gaseous OsOCl2⁺ (doublet, cation of: dichlorooxoosmium) was studied in ωB97X-D3(BJ), where its zero-point vibrational energy equals 0.163 eV.
gaseous SnCl3(OCH2CF3)⁺ (doublet, cation of: trichloro(2,2,2-trifluoroethoxo)tin) was studied in ωB97X-D3(BJ), where its zero-point vibrational energy equals 1.341 eV.
Within ωB97X-D3(BJ), gaseous MoCl(OEt)⁻ (sextet, anion of: chloro(ethoxo)molybdenum) is found to have a zero-point vibrational energy of 1.890 eV.
gaseous ReOCl⁺ (quartet, cation of: chlorooxorhenium) was studied in ωB97X-D3(BJ), where its zero-point vibrational energy equals 0.110 eV.